Calculated properties

amorphous InGaZnO_x (In/Ga/Zn molar ratio 1/1/2), O atom (neighbours Ga at 1.91 Å (which has 4 O), Ga at 1.98 Å (4 O), In at 2.19 Å (5 O), In at 2.26 Å (6 O); 2.0 Å from the defect) at an O vacancy (charge +2; the missing O was bonded to 1 In and 2 Ga; nearest metals Ga at 1.8 Å, In at 2.4 Å, Ga at 2.7 Å, Ga at 3.2 Å and In at 3.6 Å) / r2SCAN ΔSCF (remark: not checked against measurements; a learned potential made the glass; without the cell's charged background, about 0.2 eV higher per unit of positive charge) / ΔBE(O 1s) relative to the O mean in the defect-free film: 0.98 eV
CH3N* → CH2N* + H* on η2-CuAl(001) (Al/Cu-terminated, axis convention b < c < a) / r2SCAN+rVV10//rev-vdW-DF2 (remark: not checked against measurements) / ΔE of reaction with adsorbates at infinite separation: 0.25 eV
monoclinic gallium oxide, Sn-Be pair (SnGa–BeGa), charge +1, spin 1/2, on the Ga site with 4 O at a mean 1.84 Å and the Ga site with 6 O at a mean 2.00 Å, about Cs symmetry, nucleus: Ga with 6 O at 1.92 to 2.10 Å, 2.1 Å from the atom with the most spin, mean of 2 alike / HSE / CQ(⁶⁹Ga): 20.7 MHz / asymmetry of the EFG tensor: 0.13 / ∫(ρ↑ − ρ↓) dV over the atom's Voronoi cell: -0.006 electrons / integrated s spin density inside the atomic PAW sphere: -0.003 electrons / atomic p spin population ρp (PAW sphere): -0.006 electrons / atomic d spin population ρd (PAW sphere): -0.001 electrons
GaN (hexagonal, P63mc) with 2.78% Hg occupancy on the Ga site (1.2×10²¹ cm⁻³), periodic dopants in charge state q = 0, undoped lattice parameters from r2SCAN, w/o SOC / HSE06 on r2SCAN geometries (remark: not checked against measurements; the valence band edge is ill-defined) / theoretical E − E_VBM of the second-lowest minority-spin impurity band in the gap, band average: 0.69 eV / theoretical E_bottom of the second-lowest minority-spin in-gap impurity band measured from the VBM: 0.66 eV / theoretical upper edge of the second-lowest minority-spin in-gap impurity band relative to the VBM: 0.80 eV / band filling of the second-lowest minority-channel impurity band inside the gap: 25 % / Hg-projected weight of the second-lowest minority-spin IB in the gap: 15 % / fraction of the second-lowest minority-spin in-gap impurity band localized on the neighbors of Hg: 47 %
N on O's site with added H near the interface of amorphous Al2O3 on amorphous InGaZn4O7, 2.2 Å into the amorphous InGaZn4O7 from interface 1 / HISS (remark: one site in one model; the passivant doesn't stay bonded at the defect; its depth differs with its charge; not checked against measurements) / binding energy of H relative to a free H atom (positive if bound), charge state +1 before and after binding: 4.90 eV
amorphous InZnO_x (In/Zn = 1/5), O atom (bonded to 4 Zn; 3.35 Å from the defect) at an O vacancy with one H 2.3 Å away (charge -1; as H on metal; the missing O was bonded to 1 In and 4 Zn; the metals nearest to the vacant site are Zn at 1.5 Å, Zn at 1.7 Å, Zn at 2.0 Å, Zn at 2.4 Å and In at 2.4 Å) / r²SCAN (remark: such values missed their lab check; a learned potential made the glass; it may ionize in a larger cell; metals trap two of the electrons, and in HSE06 such forms are almost never as stable as charge +1) / ¹⁷O C_Q: -3.03 MHz / asymmetry ηQ of the quadrupole coupling tensor: 0.73
hydroxylated anatase TiO2(001) with 4.7×10¹⁴ cm⁻² terminal OH groups, reaction OH* + AcOH → OAc* + H2O (surface group's replacement), 1.28 nm² slab cell / ωB97M-V//r2SCAN+rVV10 (remark: not checked against measurements) / adsorption energy before reaction (negative if bound): -0.86 eV / reaction energy ΔE, separated reactants → separated products: -0.10 eV / reaction energy at the most stable site found, from separated reactants to separated products: -0.14 eV / energy change from separated reactants to products still adsorbed on the surface: -0.68 eV / E_des (product): 0.58 eV
unmodified RuAl (110) surface, ordered monolayer of the sulfonic acid C4H10O3S (R-SO3H → RSO3* + ½ H2, R = butyl), 1-molecule cell, 3.99 molecules/nm² / optB88-vdW on rev-vdW-DF2 geometries (remark: this kind of calculation missed its lab check; r2SCAN+rVV10's magnetism here may be an artefact; such changes were mostly too negative; noisy by about 0.05 eV) / change in work function after coating (Δφ): -0.61 eV
the reaction AlH(N(CH3)2)2* → Al(N(CH3)2)2* + H* on Al-terminated NiAl(100) / rev-vdW-DF2 (remark: this method missed its lab check) / ETS − EIS, with the adsorbed reactant as initial state: 0.53 eV / ETS relative to the gas-phase reactant: -2.91 eV
amorphous In-Ga oxide (In:Ga = 1:1), O atom (bonded to 3 In and 1 Ga; 3.73 Å from the defect) at interstitial H (charge -1; as a hydroxyl; nearest metals Ga at 2.4 Å, Ga at 2.6 Å, Ga at 2.6 Å, In at 2.7 Å and In at 3.4 Å) / r²SCAN (remark: not checked against measurements; a learned potential made the glass; metals trap two of the electrons, and in HSE06 such forms are almost never as stable as charge +1; without the cell's charged background, about 0.2 eV higher per unit of positive charge; with the core hole its sign may differ) / O 1s binding energy shift in the initial-state approximation, relative to the O mean in the pristine film: 0.09 eV / defect-induced initial-state shift in the O 1s binding energy of the same atom: -0.09 eV
ZrSiO4 (zirconium silicate) (I4_1/amd, No. 141), interstitial Cl diffusion, path: the lowest for long-range travel along one line, charge +1 / r²SCAN (remark: a rival form or path lies close; not checked against measurements) / lowest eigenvalue of the saddle-point elastic dipole tensor relative to the orientation-averaged ground state (positive for lattice expansion): -6.5 eV / intermediate principal value of the saddle-point elastic dipole tensor relative to the orientation-averaged ground state (positive = expansive): 0.3 eV / max. principal value of the migration dipole tensor, transition state minus orientational average of the ground state (> 0 for expansion): 18.8 eV
rutile SnO2 (P42/mnm), Hg on Sn's site, charge -1, spin 1/2, about C2h symmetry, nucleus: Hg with 6 O at 2.14 to 2.31 Å, part of the defect and with the most spin / DD-PBE0 on HSE06 geometries / ∫(ρ↑ − ρ↓) dV over the atom's Voronoi cell: 0.284 electrons
transition state of the gas-phase ligand exchange Rh(hfac)(CO)2 + SiH(CH3)3 → RhH(CO)2 + Si(CH3)3(OC(CF3)(CHC(CF3)(O))), singlet path; hfac: hexafluoroacetylacetonate / ωB97X-D3(BJ) / absolute frequency of the imaginary mode: 148 cm-1 / r(Rh–Si) for the extra bond linking the two reactants: 2.87 angstrom / Mayer bond order of the additional Rh–Si bond between the two reactants: 0.20 / sum of Hirshfeld atomic charges Σq over the fragment from reactant 1: -0.05 e
amorphous Si2N2O, reaction Si-O + CH3OH → Si-OCH3 + H-O of one molecule with one Si-O bond, at one 1.63 Å bond picked for a low transition state, with the attacked Si bonded to 3 O and 1 N, and the leaving O to 2 Si at an angle of 122° to the bond, in the product / r2SCAN+rVV10 (remark: a learned potential made the glass; the attacked bond doesn't fully break) / q_Bader(attacked Si): 3.21 e / leaving O Bader charge: -1.51 e / Bader charge q of the O from the incoming molecule: -1.41 e / q_Bader(transferred H): 0.68 e
monoclinic HfO2(001)/amorphous SiO2 stack, O atom (bonded to 2 Si at 1.62 to 1.65 Å with an angle of 132°; 2.6 Å from the defect's centre; 6.3 Å into the amorphous SiO2 from the interface) at an O vacancy (charge 0; 4.9 Å into the amorphous SiO2 from the interface) in a stack / PBEsol ΔSCF on HSE06 geometries (remark: atoms' shifts narrowly missed their lab check; one small model of the interface) / XPS binding-energy shift of O 1s from the same atom's defect-free value: -0.21 eV / initial-state component of the O 1s CLS vs. the same atom in the defect-free cell: 0.01 eV / final-state relaxation contribution to the O 1s BE shift vs. the same atom with no defect: -0.22 eV
amorphous InGaZnO_x (In/Ga/Zn molar ratio 1/4/1), O atom (bonded to 1 In and 2 Ga at 1.83 to 2.07 Å), quenched, defect-free, sample ID 8 / LAK on r2SCAN geometries (remark: such values missed their lab check; a learned potential made the glass) / ¹⁷O C_Q: 5.45 MHz
amorphous InGaZnO_x (In/Ga/Zn molar ratio 2/1/3), O atom (bonded to 4 In; 3.74 Å from the defect) at interstitial H (charge +1; as a hydroxyl; nearest metals In at 2.5 Å, Zn at 2.6 Å, In at 2.6 Å, Zn at 2.7 Å and Zn at 2.8 Å) / r²SCAN (remark: such values missed their lab check; a learned potential made the glass) / ¹⁷O C_Q: -1.37 MHz / asymmetry ηQ of the quadrupole coupling tensor: 0.82
amorphous InGaZnO_x (In/Ga/Zn molar ratio 1/3/6), O atom (bonded to 1 Ga and 2 Zn; 3.58 Å from the defect) at an O vacancy (charge +2; the missing O was bonded to 2 Ga and 1 Zn; nearest metals Ga at 1.6 Å, Ga at 2.0 Å, Zn at 2.4 Å, Ga at 3.3 Å and Zn at 3.3 Å) / HSE06 on r2SCAN geometries (remark: such values missed their lab check; a learned potential made the glass; includes a lasting rearrangement of the glass) / ¹⁷O C_Q: 3.90 MHz
nitrogen vacancy near the interface of silicon (001) with Si2N2O, Δz = 0.2 Å into Si from interface 1, site with coordination 3 (all Si) / r²SCAN (remark: one site in one model; shallow levels aren't counted; the defect moves or rebonds away from this site) / stable charge state at the Si VBM: 1 e / stable charge state with the Fermi level at the conduction band minimum of Si: -1 e
transition state for gas-phase ligand exchange between NbF5 and SiCl(CH3)3 to give NbClF4 and SiF(CH3)3, S = 0 pathway / ωB97X-D3(BJ) / r_Nb–F (breaking bond): 2.03 angstrom / Nb-F Mayer bond order (breaking bond): 0.44 / r_Si–Cl (breaking bond): 2.56 angstrom / Si-Cl Mayer bond order (breaking bond): 0.41 / length of the developing niobium–chlorine bond: 2.46 angstrom / Mayer bond order of the forming Nb-Cl bond: 0.67
gaseous InMeBr, name: bromo(methyl)indium / binary-encounter-Bethe (BEB) theory on G0W0 levels//ωB97X-D3(BJ) (remark: not checked against measurements) / electron energy at the ionization cross section maximum: 64 eV
amorphous In-Ga-Zn oxide (In:Ga:Zn = 2:3:1), Ga atom (bonded to 4 O; 3.39 Å from the defect) at an O vacancy (charge 0; the missing O was bonded to 2 Ga and 1 Zn; nearest metals Ga at 0.9 Å, Ga at 2.0 Å, Zn at 2.2 Å, Zn at 2.9 Å and Ga at 3.2 Å) / LAK on r2SCAN geometries (remark: such values missed their lab check; a learned potential made the glass; includes a lasting rearrangement of the glass) / C_Q(⁷¹Ga): 10.3 MHz
Si-rich a-SiN:H with 13 at.% H (Si52N56H16 model), reaction Si-Si + NH3 → Si-NH2 + H-Si of one molecule with one Si-Si bond, at one 2.36 Å bond picked as typical, with the attacked Si bonded to 1 H, 2 N and 1 Si, and the leaving Si to 3 N and 1 Si at angles of 104°, 107° and 116° to the bond, before the molecule comes / r2SCAN+rVV10 (remark: the glass is a bond-switching model) / q_Bader(attacked Si): 2.26 e / leaving Si Bader charge: 2.27 e
WN (tungsten mononitride) (Pm-3m, No. 221), Ir in solid solution, chemical-potential range limited by precipitation of the pure elements or by vacancies forming spontaneously, without other compounds as competing phases / RPBE on r2SCAN geometries (remark: not checked against measurements) / activation energy for interstitial diffusion at equilibrium under W-rich conditions, referenced to the most stable site: 5.82 eV / activation energy for interstitial diffusion at equilibrium under N-rich conditions, referenced to the most stable site: 6.30 eV
HfO2:(La,H) in the polar Pca2₁ phase, 3.12% cation-site La and 1.56% anion-site H, no applied stress, one quasirandom Hf31LaO63H supercell, single-domain homogeneous reversal, Pbcm-mediated, O crossing from one side of the cation planes to the other / r²SCAN (remark: not checked against measurements) / ferroelectric switching barrier: 177.0 meV per formula unit / E_reversed − E_initial (dopants fixed in place): -0.1 meV per formula unit / half of the polarisation reversal 2P_s along the c-axis: 68.6 μC/cm²
monoclinic hafnium oxide, W in an interstitial position (W(i)), spin-polarized, total moment 0 μB at charge state +2 and 1 μB at charge state +1 / DD-r2SCAN / (+2/+1) thermodynamic transition level above the valence band edge: 4.29 eV / (+2/+1) thermodynamic transition level below the conduction band edge: 2.29 eV
aqueous-phase Si–N bond scission by H3PO4 + H3O⁺ in the SiCN model cluster Si(CH3)3-NHSiH3, microsolvated by 3 additional H2O, c(preassociated etchant) = 1 mol/L, direct path without an adduct / ωB97M-V/C-PCM//B3LYP-D4 (remark: this method missed its lab check; the change with temperature is unreliable; ωB97M-V's Si-N barriers are far below those from measured etch rates) / decadic logarithm of the Eyring–Polanyi rate per bond in s⁻¹ at 80 °C with the pre-formed etchant complex at 1 mol dm⁻³: 7.4 / decadic logarithm of the Eyring–Polanyi rate per bond in s⁻¹ at 160 °C with the pre-formed etchant complex at 1 mol dm⁻³: 6.6
adsorbate-free Si(100) with buckled Si-Si dimers in a p(2×2) arrangement, C atom (bonded to 3 H and C; one of 4 alike) of intact adsorbed SiH2(NEt2)2, surface coverage 0.42 nm⁻² / r2SCAN on r2SCAN+rVV10 geometries (remark: partly dissociated, with a bond stretched by over 18%; at best metastable, as a reacted form is lower) / C Bader charge (ground state): -0.04 e / QTAIM charge of C in the presence of the core hole, including the hole's charge: -1.11 e / adsorbate's uptake of Bader electrons in response to core ionisation (overstates the charge transfer): 0.25 / initial-state C 1s CLS range over like atoms (max − min): 0.20 eV
amorphous InGaZnO_x (In/Ga/Zn molar ratio 5/1/3), O atom (bonded to 2 In and 1 Zn at 1.96 to 2.14 Å), quenched, defect-free, sample ID 6 / LAK on r2SCAN geometries (remark: such values missed their lab check; a learned potential made the glass) / ¹⁷O C_Q: 3.65 MHz
hydrogen at an interstitial site near the junction of orthorhombic-phase Hf0.5Zr0.5O2(100) and amorphous SiO2, within amorphous SiO2, 6.4 Å off interface 1, attached to 1 O in charge state q = +1, to 1 Si in charge state q = -1 / HSE (remark: one site in one model; a metastable level; the H stays a proton, with its electrons on the stack's own atoms; this method missed its lab check; includes rebonding) / optical charge transition level from 0 to +1 with respect to the VBM of orthorhombic-phase Hf0.5Zr0.5O2, positive upward: 1.08 eV / reorganization energy in the final charge state, q = 0 → +1: 3.68 eV / configuration-coordinate difference ΔQ between the +1 and 0 charge states: 8.7 amu^½ Å
a single Zr adatom on Ir(111) / r2SCAN+rVV10 / closest Ir separation at the energetically most favourable adsorption site: 2.50 angstrom / had at the global-minimum site (zero at the clean surface's outermost atom): 1.95 angstrom / Bader charge in the most favourable adsorption site: 1.48 e / Hirshfeld spin moment (absolute value) of the adsorbed atom at its global-minimum adsorption site: 0.00 Bohr magnetons / relative energy of the hcp site with respect to the fcc site: -0.257 eV
amorphous In-Zn oxide (In:Zn = 2:1), O atom (bonded to 2 In and 1 Zn; 3.02 Å from the defect) at interstitial H (charge -1; as H on metal; nearest metals Zn at 1.7 Å, In at 2.1 Å, In at 3.0 Å, Zn at 3.3 Å and In at 3.9 Å) / LAK on r2SCAN geometries (remark: such values missed their lab check; a learned potential made the glass; usually not the lowest form at this charge) / ¹⁷O C_Q: 4.91 MHz